Si3N4, (0001)-oriented film, approximately 7 Å thick, with Sb on the outermost N sites by HSE06@PBE => E_vac − E_CBM 3.4 eV
(11-20)-oriented InAl3AsSb3 surface [R3m], 8.7 Å thick film by r²SCAN => E_vac − E_CBM 4.1 eV
A-type Lu2O3 [P-3m1], (0001) surface, 17.2 Å film by GGA-PBEsol => E_vac − E_CBM 2.8 eV [measured: Lu2O3 (Ia-3): electron affinity = 2 eV]
(11-20)-oriented ZnMgTe2 surface [P3m1], 11.0 Å thick film by HSE06@PBE => E_vac − E_CBM 3.1 eV
InGa2Sb3 [I-4m2], (100) surface, 8.7 Å film by PBEsol+D3 => E_vac − E_CBM 3.8 eV
SrCl2, (010)-oriented film, approximately 13 Å thick, with I on the outermost Cl sites by GGA-PBE => E_vac − E_CBM 3.0 eV
(010)-oriented Al4PAs2Sb surface [Cm], 4.1 Å thick film by LDA => E_vac − E_CBM 4.0 eV
(010)-oriented SnPb2S2Se surface [Cm], 4.3 Å thick film by r²SCAN => E_vac − E_CBM 3.2 eV
BiSbSe2Te [R3m], ultrathin sheet, thickness of 2 layers by PBE+D3(BJ) => E_vac − E_CBM 4.7 eV
(11-20)-oriented Zn2BeSSe2 surface [P3m1], 5.7 Å thick film by HSE06 => E_vac − E_CBM 3.5 eV
(10-10)-oriented wurtzite InP surface, 14.5 Å thick film by HSE03 => E_vac − E_CBM 4.0 eV [measured: InP (zincblende, F-43m): electron affinity = 4.35 eV (300 K)]
(010)-oriented SnGeN2 surface [Ima2], 7.8 Å thick film by HSE06 => E_vac − E_CBM 3.1 eV